According to HSE06, Cu2ZnSnSeSTe2 (No. 8) (remark: doubtful: it includes the strain energy of another functional's geometry) has a ΔE_mix vs. Fmm2 Cu2ZnSnSe2Te2 and Fmm2 Cu2ZnSnS2Te2 of -1.385 meV per atom.